- theta-Al2O3 (100) slab model (space group C2/m, 6 cation layers, no substrate), indexed on a 11.8 × 2.9 × 5.6 Å cell, 2×1 cell, with 5 H2O taken up on each face per 33 Å² cell: one-shot HSE06 on r2SCAN+rVV10 orbitals and geometries (remark: not checked against measurements) energy with respect to the bulk α phase (corundum, R-3c) and gas-phase H2O at 0 K -73.0 meV per cation, energy of the crystal that it was cut from relative to the bulk α (corundum, R-3c) phase 45.1 meV per cation